Computed values

Bi1 Ca1 Pt1 [F-43m, cubic], (3 3 1) slab; r2SCAN+rVV10; surface energy 0.95 J/m2
YZr15O12N13 [R3], (10-11) surface; r2SCAN meta-GGA; surface energy 1.52 J/m2
Mg30 Sn1 Te32 [P-43m, cubic], (2 2 1) slab; r2SCAN+rVV10; surface energy 0.55 J/m2
epsilon-Cu3Sn [Pmmn, orthorhombic], (2 0 1) slab; r2SCAN meta-GGA; surface energy 0.94 J/m2
VW [Fd-3m], (110) surface; r2SCAN meta-GGA; surface energy 3.13 J/m2
Al1 Cd15 P1 Te31 Zn16 [Cm, monoclinic], (1 1 1) slab; r2SCAN meta-GGA; surface energy 0.28 J/m2
Sn1 Zr2 [Pnma, orthorhombic], (1 1 2) slab; r2SCAN meta-GGA; surface energy 1.42 J/m2
Ti5Nb3SnO [C2221], (010) surface; DFT (PBEsol); surface energy 2.02 J/m2
CuAu-ordered InGaSb2 [P-4m2, tetragonal], (1 1 0) slab; r2SCAN+rVV10; surface energy 0.71 J/m2
Cs2TiI6 [Fm-3m], (111) surface; r2SCAN meta-GGA; surface energy 0.07 J/m2
Na2CaSiO4 [P213], (111) surface; r2SCAN meta-GGA; surface energy 0.66 J/m2
Hf1 N2 Ti1 [P63/mmc, hexagonal], (10-10) slab; r2SCAN meta-GGA; surface energy 2.11 J/m2
copper(I) perrhenate [I-4, tetragonal], (2 1 1) slab; r2SCAN+U+rVV10 (remark: perhaps lowered by a distortion); surface energy 0.54 J/m2
Ag20 Ge10 O1 S20 [P-1, triclinic], (0 0 1) slab; r2SCAN meta-GGA; surface energy 0.38 J/m2
orthorhombic BFO, (0 1 0) slab; r2SCAN+U; surface energy 0.90 J/m2
Al5 As1 Ba4 O12 Si1 [I-4, tetragonal], (1 1 2) slab; r2SCAN meta-GGA (remark: may be polar); surface energy 1.16 J/m2
Ag5 Al5 Be1 Cd1 Te12 [C2, monoclinic], (0 0 1) slab; r2SCAN meta-GGA; surface energy 0.30 J/m2
Cd1 Lu5 O18 Sc5 Si1 [Pc, monoclinic], (0 0 1) slab; r2SCAN meta-GGA (remark: may be polar); surface energy 1.18 J/m2
Mg2CdTe3 [P42/mmc], (101) surface; r2SCAN+rVV10; surface energy 0.25 J/m2
ZrSiO [Cmcm], (041) surface; r2SCAN meta-GGA; surface energy 0.89 J/m2
Ni1 Pr2 Sn6 [Cmmm, orthorhombic], (1 1 1) slab, no spin; r2SCAN meta-GGA; surface energy 0.89 J/m2
As2 K2 Pd1 S5 [Cmcm, orthorhombic], (0 1 0) slab; r2SCAN meta-GGA (remark: perhaps lowered by a distortion); surface energy 0.16 J/m2
O7 Pt2 Sc2 [Fd-3m, cubic], (2 1 1) slab; r2SCAN meta-GGA (remark: may be polar); surface energy 2.10 J/m2
Al2 Hg3 Li2 Mg2 S9 [P1, triclinic], (1 0 1) slab; r2SCAN+rVV10; surface energy 0.65 J/m2